## NiFe, (110) film, about 10 Å thick, with Al for the outermost Fe
PBE results
remark: doubtful
electron spin polarization in an energy window around E_F: -27.87 %